Simulation summary

Task: estimate the r2SCAN with a full core hole result for an O atom (neighbours Ga at 1.82 Å (which has 4 O), In at 2.08 Å (6 O), In at 2.13 Å (5 O)) in a-In–Ga–Zn–O with cation ratio In:Ga:Zn = 3:1:1 (quenched structure 6, no defects, broadening of 1 eV, energy axis shifted so the ZnO peak matches experiment) (remark: such values missed their lab check; a learned potential made the glass).
Answer: O K-edge onset energy (σ = 0.25 Mb) 532.01 eV, O K-edge absorption centroid position in the 528–548 eV window 538.51 eV, position of the 1st of 4 absorption peaks at the O K edge 533.8 eV, energy of the 2nd of 4 maxima in the oxygen K-edge X-ray absorption spectrum 536.0 eV, energy of the 3rd of 4 peaks in the O K-edge XAS spectrum 538.2 eV and O K-edge XAS peak position (4th of 4 peaks) 541.3 eV

Q: What does r2SCAN with half a core hole give for an O atom (neighbours Ga at 1.82 Å (which has 4 O), Ga at 1.93 Å (5 O), Ga at 2.01 Å (5 O)) in amorphous In-Ga oxide (In:Ga = 1:2) (defect-free, quenched sample 5, 1 eV broadening, energy scale calibrated to ZnO's measured peak) (remark: such values missed their lab check; a learned potential made the glass)?
A: The O K-edge onset energy (σ = 0.25 Mb) is 532.74 eV, the O K-edge absorption centroid position in the 528–548 eV window is 539.27 eV, the position of the 1st of 2 absorption peaks at the O K edge is 534.7 eV and the energy of the 2nd of 2 maxima in the oxygen K-edge X-ray absorption spectrum is 541.3 eV.

Task: estimate the r2SCAN with a full core hole result for an O atom (neighbours Ga at 2.03 Å (which has 5 O), In at 2.11 Å (6 O), In at 2.16 Å (6 O)) in a-In–Ga–Zn–O with cation ratio In:Ga:Zn = 10:1:1 (1 eV broadening applied, energies calibrated with the experimental ZnO peak, for defect-free quenched realization 6 after reorganising to a lower-energy structure) (remark: such values missed their lab check; a learned potential made the glass).
Answer: O K-edge onset energy (σ = 0.25 Mb) 531.32 eV, O K-edge absorption centroid position in the 528–548 eV window 538.41 eV, position of the 1st of 5 absorption peaks at the O K edge 533.3 eV, energy of the 2nd of 5 maxima in the oxygen K-edge X-ray absorption spectrum 536.6 eV, energy of the 3rd of 5 peaks in the O K-edge XAS spectrum 539.9 eV and O K-edge XAS peak position (4th of 5 peaks) 542.2 eV

Task: estimate the LAK with a full core hole on r2SCAN geometries result for an O atom (neighbours Zn at 1.91 Å (which has 4 O), Zn at 1.95 Å (5 O), In at 2.05 Å (5 O)) in a-In–Ga–Zn–O with cation ratio In:Ga:Zn = 2:2:1 (1 eV broadening applied, energies calibrated with the experimental ZnO peak, for defect-free quenched realization 5 after reorganising to a lower-energy structure) (remark: such values missed their lab check; a learned potential made the glass).
Answer: O K-edge onset energy (σ = 0.25 Mb) 530.84 eV, O K-edge absorption centroid position in the 528–548 eV window 538.35 eV, position of the 1st of 4 absorption peaks at the O K edge 534.5 eV, energy of the 2nd of 4 maxima in the oxygen K-edge X-ray absorption spectrum 536.4 eV, energy of the 3rd of 4 peaks in the O K-edge XAS spectrum 541.2 eV and O K-edge XAS peak position (4th of 4 peaks) 547.0 eV

Q: What does LAK with a full core hole on r2SCAN geometries give for the mean spectrum of 8 random O atoms in a-In–Ga–Zn–O with cation ratio In:Ga:Zn = 3:2:1 (quenched structure 4, no defects, broadening of 1 eV, energy axis shifted so the ZnO peak matches experiment) (remark: such values missed their lab check; a learned potential made the glass)?
A: The O K-edge onset energy (σ = 0.25 Mb) is 531.97 eV, the O K-edge absorption centroid position in the 528–548 eV window is 538.50 eV and the O K-edge XAS peak position (only peak) is 534.2 eV.

Task: estimate the LAK with a full core hole on r2SCAN geometries result for an O atom (neighbours Ga at 1.82 Å (which has 4 O), Zn at 1.88 Å (4 O), In at 2.16 Å (5 O)) in low-density amorphous InGaZnO4 (5.24 g/cm³) (quenched structure 7, no defects, broadening of 1 eV, energy axis shifted so the ZnO peak matches experiment) (remark: such values missed their lab check; a learned potential made the glass).
Answer: O K-edge onset energy (σ = 0.25 Mb) 531.73 eV, O K-edge absorption centroid position in the 528–548 eV window 538.68 eV, position of the 1st of 4 absorption peaks at the O K edge 533.8 eV, energy of the 2nd of 4 maxima in the oxygen K-edge X-ray absorption spectrum 536.7 eV, energy of the 3rd of 4 peaks in the O K-edge XAS spectrum 539.7 eV and O K-edge XAS peak position (4th of 4 peaks) 545.7 eV

Q: What does r2SCAN with a full core hole give for an O atom (neighbours In at 2.00 Å (which has 4 O), In at 2.08 Å (5 O), In at 2.11 Å (5 O)) in amorphous In-Zn-O with In:Zn = 2:1 (quenched structure 7, no defects, broadening of 1 eV, energy axis shifted so the ZnO peak matches experiment) (remark: such values missed their lab check; a learned potential made the glass)?
A: The O K-edge onset energy (σ = 0.25 Mb) is 530.81 eV, the O K-edge absorption centroid position in the 528–548 eV window is 538.31 eV and the O K-edge XAS peak position (only peak) is 536.5 eV.

Task: estimate the r2SCAN with half a core hole result for an O atom (neighbours Ga at 1.84 Å (which has 4 O), Ga at 1.85 Å (4 O), Zn at 1.98 Å (4 O)) in amorphous Ga-Zn-O with Ga:Zn = 1:1 (quenched structure 1, no defects, broadening of 1 eV, energy axis shifted so the ZnO peak matches experiment) (remark: such values missed their lab check; a learned potential made the glass).
Answer: O K-edge onset energy (σ = 0.25 Mb) 532.85 eV, O K-edge absorption centroid position in the 528–548 eV window 539.26 eV, position of the 1st of 3 absorption peaks at the O K edge 535.3 eV, energy of the 2nd of 3 maxima in the oxygen K-edge X-ray absorption spectrum 538.7 eV and energy of the 3rd of 3 peaks in the O K-edge XAS spectrum 545.6 eV

Task: estimate the r2SCAN with a full core hole result for an O atom (neighbours Ga at 1.86 Å (which has 4 O), Ga at 1.90 Å (4 O), Zn at 2.05 Å (4 O), Zn at 2.10 Å (4 O)) in a-In–Ga–Zn–O with cation ratio In:Ga:Zn = 1:3:6 (quenched structure 8, no defects, broadening of 1 eV, energy axis shifted so the ZnO peak matches experiment) (remark: such values missed their lab check; a learned potential made the glass).
Answer: O K-edge onset energy (σ = 0.25 Mb) 533.49 eV, O K-edge absorption centroid position in the 528–548 eV window 538.56 eV, position of the 1st of 2 absorption peaks at the O K edge 535.5 eV and energy of the 2nd of 2 maxima in the oxygen K-edge X-ray absorption spectrum 537.8 eV

Task: estimate the r2SCAN with half a core hole result for an O atom (of a hydroxyl; neighbours Zn at 2.01 Å (which has 4 O), Ga at 2.01 Å (5 O); H at 0.966 Å; 0.97 Å from the defect) at interstitial H (charge +1; as a hydroxyl; nearest metals Ga at 2.4 Å, Ga at 2.4 Å, Zn at 2.4 Å, Ga at 2.8 Å and Zn at 3.1 Å) in a-In–Ga–Zn–O with cation ratio In:Ga:Zn = 1:4:1 (1 eV smearing, energy calibration from the experimental ZnO peak position) (remark: such values missed their lab check; a learned potential made the glass).
Answer: O K-edge onset energy (σ = 0.25 Mb) 533.63 eV, O K-edge absorption centroid position in the 528–548 eV window 540.17 eV, position of the 1st of 3 absorption peaks at the O K edge 536.2 eV, energy of the 2nd of 3 maxima in the oxygen K-edge X-ray absorption spectrum 538.5 eV and energy of the 3rd of 3 peaks in the O K-edge XAS spectrum 544.1 eV

Task: estimate the r2SCAN with half a core hole result for an O atom (neighbours In at 2.09 Å (which has 5 O), Zn at 2.09 Å (5 O), In at 2.15 Å (6 O), In at 2.20 Å (6 O)) in a-In–Ga–Zn–O with cation ratio In:Ga:Zn = 5:1:6 (quenched structure 7, no defects, broadening of 1 eV, energy axis shifted so the ZnO peak matches experiment) (remark: such values missed their lab check; a learned potential made the glass).
Answer: O K-edge onset energy (σ = 0.25 Mb) 531.01 eV, O K-edge absorption centroid position in the 528–548 eV window 538.68 eV, position of the 1st of 4 absorption peaks at the O K edge 532.4 eV, energy of the 2nd of 4 maxima in the oxygen K-edge X-ray absorption spectrum 534.8 eV, energy of the 3rd of 4 peaks in the O K-edge XAS spectrum 537.8 eV and O K-edge XAS peak position (4th of 4 peaks) 540.3 eV

Task: estimate the LAK with a full core hole on r2SCAN geometries result for an O atom (neighbours Ga at 1.82 Å (which has 4 O), Ga at 2.08 Å (4 O), In at 2.15 Å (6 O), In at 2.27 Å (6 O); 2.36 Å from the defect) at an O vacancy (charge 0; the missing O was bonded to 1 In and 2 Ga; nearest metals In at 1.5 Å, Ga at 1.8 Å, Ga at 2.5 Å, Ga at 3.0 Å and Ga at 3.6 Å) in amorphous In-Ga-O with In:Ga = 1:1 (1 eV smearing, energy calibration from the experimental ZnO peak position) (remark: such values missed their lab check; a learned potential made the glass).
Answer: O K-edge onset energy (σ = 0.25 Mb) 531.88 eV, O K-edge absorption centroid position in the 528–548 eV window 538.70 eV, position of the 1st of 4 absorption peaks at the O K edge 533.9 eV, energy of the 2nd of 4 maxima in the oxygen K-edge X-ray absorption spectrum 538.5 eV, energy of the 3rd of 4 peaks in the O K-edge XAS spectrum 541.7 eV and O K-edge XAS peak position (4th of 4 peaks) 546.5 eV

Task: estimate the r2SCAN with half a core hole result for an O atom (neighbours Zn at 1.94 Å (which has 3 O), Zn at 2.01 Å (4 O), Zn at 2.02 Å (4 O), Zn at 2.15 Å (4 O); 1.52 Å from the defect) at an O vacancy (charge +2; the missing O was bonded to 4 Zn; nearest metals Zn at 1.8 Å, Zn at 1.9 Å, Zn at 2.0 Å, Zn at 2.1 Å and Zn at 3.0 Å) in amorphous In-Zn oxide (In:Zn = 1:3) (1 eV broadening, energy scale calibrated to ZnO's measured peak) (remark: such values missed their lab check; a learned potential made the glass).
Answer: O K-edge onset energy (σ = 0.25 Mb) 531.56 eV, O K-edge absorption centroid position in the 528–548 eV window 538.56 eV, position of the 1st of 3 absorption peaks at the O K edge 533.6 eV, energy of the 2nd of 3 maxima in the oxygen K-edge X-ray absorption spectrum 535.9 eV and energy of the 3rd of 3 peaks in the O K-edge XAS spectrum 542.8 eV

Q: What does r2SCAN with half a core hole give for an O atom (neighbours Ga at 1.85 Å (which has 4 O), Ga at 1.90 Å (4 O), Zn at 1.94 Å (4 O); 2.88 Å from the defect) at an O vacancy (charge +2; the missing O was bonded to 1 Ga and 3 Zn; nearest metals Zn at 2.1 Å, Ga at 2.3 Å, Zn at 2.5 Å, Zn at 2.7 Å and Zn at 2.9 Å) in amorphous Ga-Zn-O with Ga:Zn = 1:2 (1 eV smearing, energy calibration from the experimental ZnO peak position) (remark: such values missed their lab check; a learned potential made the glass; includes a lasting rearrangement of the glass)?
A: The O K-edge onset energy (σ = 0.25 Mb) is 532.75 eV, the O K-edge absorption centroid position in the 528–548 eV window is 539.09 eV and the O K-edge XAS peak position (only peak) is 535.1 eV.

Task: estimate the r2SCAN with a full core hole result for an O atom (of a hydroxyl; neighbours Ga at 1.88 Å (which has 4 O), Ga at 1.93 Å (5 O); H at 0.973 Å; 0.97 Å from the defect) at interstitial H (charge +1; as a hydroxyl; nearest metals Ga at 2.5 Å, Ga at 2.6 Å, Ga at 2.7 Å, Zn at 2.9 Å and Ga at 2.9 Å) in amorphous Ga-Zn-O with Ga:Zn = 2:1 (1 eV smearing, energy calibration from the experimental ZnO peak position) (remark: such values missed their lab check; a learned potential made the glass; includes a lasting rearrangement of the glass).
Answer: O K-edge onset energy (σ = 0.25 Mb) 534.69 eV, O K-edge absorption centroid position in the 528–548 eV window 539.82 eV, position of the 1st of 2 absorption peaks at the O K edge 537.7 eV and energy of the 2nd of 2 maxima in the oxygen K-edge X-ray absorption spectrum 545.6 eV

Q: What does r2SCAN with a full core hole give for an O atom (neighbours Zn at 1.90 Å (which has 4 O), In at 2.07 Å (5 O), In at 2.11 Å (5 O); 2.89 Å from the defect) at an O vacancy (charge +2; the missing O was bonded to 3 In and 1 Zn; nearest metals Zn at 2.1 Å, In at 2.5 Å, In at 2.6 Å, In at 2.8 Å and Zn at 3.1 Å) in a-In–Ga–Zn–O with cation ratio In:Ga:Zn = 5:1:3 (1 eV smearing, energy calibration from the experimental ZnO peak position) (remark: such values missed their lab check; a learned potential made the glass; includes a lasting rearrangement of the glass)?
A: The O K-edge onset energy (σ = 0.25 Mb) is 531.07 eV, the O K-edge absorption centroid position in the 528–548 eV window is 538.58 eV, the position of the 1st of 6 absorption peaks at the O K edge is 532.4 eV, the energy of the 2nd of 6 maxima in the oxygen K-edge X-ray absorption spectrum is 535.0 eV, the energy of the 3rd of 6 peaks in the O K-edge XAS spectrum is 537.3 eV and the O K-edge XAS peak position (4th of 6 peaks) is 538.9 eV.

Task: estimate the LAK with a full core hole on r2SCAN geometries result for an O atom (neighbours In at 2.06 Å (which has 5 O), In at 2.09 Å (6 O), In at 2.11 Å (5 O)) in amorphous In-Ga-O with In:Ga = 3:1 (quenched structure 6, no defects, broadening of 1 eV, energy axis shifted so the ZnO peak matches experiment) (remark: such values missed their lab check; a learned potential made the glass).
Answer: O K-edge onset energy (σ = 0.25 Mb) 531.49 eV, O K-edge absorption centroid position in the 528–548 eV window 538.16 eV, position of the 1st of 2 absorption peaks at the O K edge 533.4 eV and energy of the 2nd of 2 maxima in the oxygen K-edge X-ray absorption spectrum 536.9 eV

Task: estimate the r2SCAN with a full core hole result for an O atom (neighbours Ga at 1.87 Å (which has 4 O), Zn at 1.93 Å (4 O), Zn at 2.00 Å (5 O), In at 2.38 Å (5 O)) in a-In–Ga–Zn–O with cation ratio In:Ga:Zn = 2:3:1 (quenched structure 4, no defects, broadening of 1 eV, energy axis shifted so the ZnO peak matches experiment) (remark: such values missed their lab check; a learned potential made the glass).
Answer: O K-edge onset energy (σ = 0.25 Mb) 532.64 eV, O K-edge absorption centroid position in the 528–548 eV window 538.62 eV, position of the 1st of 3 absorption peaks at the O K edge 536.0 eV, energy of the 2nd of 3 maxima in the oxygen K-edge X-ray absorption spectrum 543.6 eV and energy of the 3rd of 3 peaks in the O K-edge XAS spectrum 545.7 eV

Task: estimate the LAK with a full core hole on r2SCAN geometries result for an O atom (neighbours Ga at 1.86 Å (which has 5 O), Ga at 1.86 Å (5 O), Ga at 2.05 Å (6 O)) in a-In–Ga–Zn–O with cation ratio In:Ga:Zn = 1:3:2 (quenched structure 5, no defects, broadening of 1 eV, energy axis shifted so the ZnO peak matches experiment) (remark: such values missed their lab check; a learned potential made the glass).
Answer: O K-edge onset energy (σ = 0.25 Mb) 531.82 eV, O K-edge absorption centroid position in the 528–548 eV window 538.96 eV, position of the 1st of 2 absorption peaks at the O K edge 533.9 eV and energy of the 2nd of 2 maxima in the oxygen K-edge X-ray absorption spectrum 540.0 eV

Task: estimate the r2SCAN with half a core hole result for an O atom (neighbours Ga at 1.86 Å (which has 4 O), Ga at 1.88 Å (4 O), Zn at 2.08 Å (4 O)) in a-In–Ga–Zn–O with cation ratio In:Ga:Zn = 1:2:1 (1 eV broadening applied, energies calibrated with the experimental ZnO peak, for defect-free quenched realization 5 after reorganising to a lower-energy structure) (remark: such values missed their lab check; a learned potential made the glass).
Answer: O K-edge onset energy (σ = 0.25 Mb) 532.29 eV, O K-edge absorption centroid position in the 528–548 eV window 538.90 eV, position of the 1st of 3 absorption peaks at the O K edge 535.6 eV, energy of the 2nd of 3 maxima in the oxygen K-edge X-ray absorption spectrum 538.3 eV and energy of the 3rd of 3 peaks in the O K-edge XAS spectrum 545.0 eV

Task: estimate the r2SCAN with half a core hole result for an O atom (neighbours Ga at 1.87 Å (which has 4 O), Zn at 2.19 Å (4 O), In at 2.31 Å (5 O), In at 2.35 Å (5 O); 2.79 Å from the defect) at an O vacancy (charge +2; the missing O was bonded to 3 In and 1 Zn; nearest metals In at 2.4 Å, In at 2.4 Å, In at 2.4 Å, Zn at 2.9 Å and In at 3.2 Å) in a-In–Ga–Zn–O with cation ratio In:Ga:Zn = 3:1:2 (1 eV smearing, energy calibration from the experimental ZnO peak position) (remark: such values missed their lab check; a learned potential made the glass).
Answer: O K-edge onset energy (σ = 0.25 Mb) 531.25 eV, O K-edge absorption centroid position in the 528–548 eV window 538.51 eV, position of the 1st of 3 absorption peaks at the O K edge 533.8 eV, energy of the 2nd of 3 maxima in the oxygen K-edge X-ray absorption spectrum 540.3 eV and energy of the 3rd of 3 peaks in the O K-edge XAS spectrum 545.5 eV

Q: What does r2SCAN with half a core hole give for an O atom (neighbours Ga at 1.83 Å (which has 4 O), Ga at 1.93 Å (5 O), In at 2.30 Å (5 O), In at 2.58 Å (7 O)) in a-In–Ga–Zn–O with cation ratio In:Ga:Zn = 2:1:2 (quenched structure 5, no defects, broadening of 1 eV, energy axis shifted so the ZnO peak matches experiment) (remark: such values missed their lab check; a learned potential made the glass)?
A: The O K-edge onset energy (σ = 0.25 Mb) is 532.36 eV, the O K-edge absorption centroid position in the 528–548 eV window is 539.00 eV, the position of the 1st of 4 absorption peaks at the O K edge is 534.2 eV, the energy of the 2nd of 4 maxima in the oxygen K-edge X-ray absorption spectrum is 535.6 eV, the energy of the 3rd of 4 peaks in the O K-edge XAS spectrum is 537.9 eV and the O K-edge XAS peak position (4th of 4 peaks) is 541.7 eV.

Q: What does r2SCAN with a full core hole give for an O atom (neighbours Zn at 1.92 Å (which has 4 O), Zn at 2.13 Å (5 O), In at 2.19 Å (6 O), In at 2.24 Å (5 O)) in amorphous In-Zn oxide (In:Zn = 1:2) (defect-free, quenched sample 4, 1 eV broadening, energy scale calibrated to ZnO's measured peak) (remark: such values missed their lab check; a learned potential made the glass)?
A: The O K-edge onset energy (σ = 0.25 Mb) is 531.70 eV, the O K-edge absorption centroid position in the 528–548 eV window is 538.42 eV, the position of the 1st of 4 absorption peaks at the O K edge is 534.5 eV, the energy of the 2nd of 4 maxima in the oxygen K-edge X-ray absorption spectrum is 538.7 eV, the energy of the 3rd of 4 peaks in the O K-edge XAS spectrum is 541.0 eV and the O K-edge XAS peak position (4th of 4 peaks) is 547.3 eV.

Task: estimate the r2SCAN with a full core hole result for an O atom (of a hydroxyl; neighbours Ga at 1.91 Å (which has 5 O), In at 2.32 Å (6 O); H at 0.973 Å; 0.97 Å from the defect) at interstitial H (charge +1; as a hydroxyl; nearest metals Ga at 2.4 Å, In at 2.7 Å, Ga at 2.8 Å, Ga at 3.0 Å and In at 3.2 Å) in amorphous In-Ga oxide (In:Ga = 2:1) (1 eV broadening, energy scale calibrated to ZnO's measured peak) (remark: such values missed their lab check; a learned potential made the glass).
Answer: O K-edge onset energy (σ = 0.25 Mb) 533.52 eV, O K-edge absorption centroid position in the 528–548 eV window 539.23 eV, position of the 1st of 2 absorption peaks at the O K edge 536.6 eV and energy of the 2nd of 2 maxima in the oxygen K-edge X-ray absorption spectrum 539.5 eV

Q: What does LAK with a full core hole on r2SCAN geometries give for an O atom (neighbours In at 2.08 Å (which has 6 O), In at 2.22 Å (6 O), Zn at 2.25 Å (5 O), In at 2.27 Å (6 O)) in amorphous In-Zn-O with In:Zn = 5:1 (quenched structure 2, no defects, broadening of 1 eV, energy axis shifted so the ZnO peak matches experiment) (remark: such values missed their lab check; a learned potential made the glass)?
A: The O K-edge onset energy (σ = 0.25 Mb) is 531.02 eV, the O K-edge absorption centroid position in the 528–548 eV window is 538.29 eV, the position of the 1st of 5 absorption peaks at the O K edge is 532.8 eV, the energy of the 2nd of 5 maxima in the oxygen K-edge X-ray absorption spectrum is 535.6 eV, the energy of the 3rd of 5 peaks in the O K-edge XAS spectrum is 537.9 eV and the O K-edge XAS peak position (4th of 5 peaks) is 540.5 eV.

Q: What does r2SCAN with half a core hole give for an O atom (neighbours Zn at 1.96 Å (which has 4 O), Zn at 2.03 Å (4 O), Zn at 2.03 Å (4 O), In at 2.16 Å (5 O)) in amorphous In-Zn-O with In:Zn = 1:5 (1 eV broadening applied, energies calibrated with the experimental ZnO peak, for defect-free quenched realization 6 after reorganising to a lower-energy structure) (remark: such values missed their lab check; a learned potential made the glass)?
A: The O K-edge onset energy (σ = 0.25 Mb) is 531.68 eV, the O K-edge absorption centroid position in the 528–548 eV window is 538.85 eV, the position of the 1st of 5 absorption peaks at the O K edge is 533.8 eV, the energy of the 2nd of 5 maxima in the oxygen K-edge X-ray absorption spectrum is 536.3 eV, the energy of the 3rd of 5 peaks in the O K-edge XAS spectrum is 539.1 eV and the O K-edge XAS peak position (4th of 5 peaks) is 543.1 eV.

Q: What does r2SCAN with a full core hole give for an O atom (neighbours Zn at 1.91 Å (which has 4 O), Zn at 1.91 Å (4 O), Zn at 1.96 Å (4 O), Zn at 2.30 Å (5 O); 2.58 Å from the defect) at an O vacancy (charge +2; the missing O was bonded to 1 In and 2 Zn; nearest metals Zn at 2.2 Å, Zn at 2.3 Å, In at 2.4 Å, Zn at 3.1 Å and In at 3.1 Å) in a-In–Ga–Zn–O with cation ratio In:Ga:Zn = 2:1:3 (1 eV smearing, energy calibration from the experimental ZnO peak position) (remark: such values missed their lab check; a learned potential made the glass)?
A: The O K-edge onset energy (σ = 0.25 Mb) is 531.09 eV, the O K-edge absorption centroid position in the 528–548 eV window is 538.78 eV, the position of the 1st of 3 absorption peaks at the O K edge is 534.8 eV, the energy of the 2nd of 3 maxima in the oxygen K-edge X-ray absorption spectrum is 537.5 eV and the energy of the 3rd of 3 peaks in the O K-edge XAS spectrum is 542.3 eV.

Task: estimate the r2SCAN with a full core hole result for an O atom (of a hydroxyl; neighbours Ga at 1.85 Å (which has 4 O), Zn at 2.12 Å (4 O); H at 0.982 Å; 0.98 Å from the defect) at interstitial H (charge +1; as a hydroxyl; nearest metals Ga at 2.3 Å, Zn at 2.4 Å, Zn at 2.8 Å, Ga at 3.0 Å and Ga at 3.3 Å) in amorphous Ga-Zn-O with Ga:Zn = 5:1 (1 eV smearing, energy calibration from the experimental ZnO peak position) (remark: such values missed their lab check; a learned potential made the glass).
Answer: O K-edge onset energy (σ = 0.25 Mb) 533.80 eV, O K-edge absorption centroid position in the 528–548 eV window 539.33 eV, position of the 1st of 2 absorption peaks at the O K edge 537.7 eV and energy of the 2nd of 2 maxima in the oxygen K-edge X-ray absorption spectrum 539.9 eV

Q: What does LAK with a full core hole on r2SCAN geometries give for an O atom (neighbours In at 2.06 Å (which has 5 O), In at 2.08 Å (5 O), In at 2.36 Å (6 O), In at 2.51 Å (6 O)) in amorphous In-Zn-O with In:Zn = 1:1 (quenched structure 5, no defects, broadening of 1 eV, energy axis shifted so the ZnO peak matches experiment) (remark: such values missed their lab check; a learned potential made the glass)?
A: The O K-edge onset energy (σ = 0.25 Mb) is 531.29 eV, the O K-edge absorption centroid position in the 528–548 eV window is 538.09 eV, the position of the 1st of 3 absorption peaks at the O K edge is 533.1 eV, the energy of the 2nd of 3 maxima in the oxygen K-edge X-ray absorption spectrum is 536.8 eV and the energy of the 3rd of 3 peaks in the O K-edge XAS spectrum is 540.1 eV.

Task: estimate the r2SCAN with a full core hole result for an O atom (neighbours Ga at 1.87 Å (which has 4 O), Zn at 1.99 Å (4 O), Zn at 2.05 Å (5 O), Zn at 2.06 Å (4 O)) in amorphous Ga-Zn-O with Ga:Zn = 1:5 (quenched structure 5, no defects, broadening of 1 eV, energy axis shifted so the ZnO peak matches experiment) (remark: such values missed their lab check; a learned potential made the glass).
Answer: O K-edge onset energy (σ = 0.25 Mb) 532.46 eV, O K-edge absorption centroid position in the 528–548 eV window 538.63 eV, position of the 1st of 3 absorption peaks at the O K edge 534.4 eV, energy of the 2nd of 3 maxima in the oxygen K-edge X-ray absorption spectrum 536.1 eV and energy of the 3rd of 3 peaks in the O K-edge XAS spectrum 543.8 eV